When Cs2AgRhF6 in Fm-3m (element: Rh) is calculated with PBEsol+U+V (U and V by linear response), the largest magnetic moment on any atom calculated with PBEsol+U+V is 0.00 Bohr magnetons.
We ran PBEsol+U+V (U and V by linear response) on InCrF4 in P4/mmm (element: Cr) and found that its largest magnetic moment on any atom calculated with PBEsol+U+V is 2.38 Bohr magnetons.
When SrCrO3 in P4/mmm (element: Cr) is calculated with PBEsol+U+V (U and V by linear response), the largest magnetic moment on any atom calculated with PBEsol+U+V is 1.70 Bohr magnetons.